Simulation summary

Task: estimate the vdW-DF-cx result for Mo substituting for Zr in ZrTi3N4 [Pm-3m] (1 in 4) (remark: doubtful: it includes the strain energy of another functional's geometry).
Answer: substitution energy 2.6 eV

Q: What does PBE+D3(BJ) give for W-site In (site 3 of 3) in TaW3S4Se4 [No. 156] (1 in 9)?
A: The substitution energy is 4.1 eV.

Task: estimate the PBEsol result for Cr substituting for W (next to 6 Se) in WSSe [P-6m2] (1 in 12) (remark: doubtful: it includes the strain energy of another functional's geometry).
Answer: substitution energy 0.3 eV

Task: estimate the MACE-MPA-0 (machine-learned potential) result for N-site C in Ge2SiN4 [No. 122] (1 in 16).
Answer: substitution energy 2.2 eV

Task: estimate the r2SCAN result for N-site S (next to 1 Cr and 5 Ti) in Ti3CrN4 [No. 123] (1 in 16).
Answer: substitution energy 3.1 eV

Q: What does PBEsol give for Sn-site Bi in SnGe4Si [No. 1] (1 in 6) (remark: doubtful)?
A: The substitution energy is 0.7 eV.

Task: estimate the PET-OMat-S (machine-learned potential) result for Al-site Ga (site 4 of 5) in In3Al5P8 [No. 8] (1 in 10).
Answer: substitution energy 0.4 eV

Q: What does r2SCAN+rVV10 give for Sb-site Te in magnesium silver antimonide [No. 119] (under +1.2% of biaxial strain in the (001) plane, 1 in 8) (remark: doubtful: it includes the strain energy of another functional's geometry)?
A: The substitution energy is 0.2 eV.

Q: What does LDA give for Hg-site Cu in HgZn3S4 [No. 115] (under +1.2% of biaxial strain in the (001) plane (on the ordered crystal's own axes), 1 in 4) (remark: doubtful: it includes the strain energy of another functional's geometry)?
A: The substitution energy is 0.5 eV.

Q: What does PBE give for Sn-site In in Au5Sn [No. 155] (1 in 4) (remark: doubtful)?
A: The substitution energy is -0.1 eV.

Q: What does MACE-MPA-0 (machine-learned potential) give for Y substituting for Sc in MgSc2S4 [I41/amd] (1 in 8)?
A: The substitution energy is -0.3 eV.

Q: What does PBEsol give for Si-site Al in MoSiC2 [No. 186] (1 in 8) (remark: doubtful: it includes the strain energy of another functional's geometry)?
A: The substitution energy is 0.4 eV.

Q: What does PBEsol give for V substituting for Re in cubic ReO3 [Pm-3m] (1 in 8) (remark: doubtful)?
A: The substitution energy is -1.6 eV.

Task: estimate the PBE result for B-site O in lutetium nickel borocarbide [No. 139] (1 in 10) (remark: doubtful: it includes the strain energy of another functional's geometry).
Answer: substitution energy 1.4 eV

Task: estimate the PET-OMat-S (machine-learned potential) result for Ti-site Ru in TiNbO4 [No. 51] (1 in 4).
Answer: substitution energy 5.7 eV

Q: What does PBE+D3(BJ) give for W-site vanadium in NbWSe4 [No. 187] (1 in 4)?
A: The substitution energy is -0.2 eV.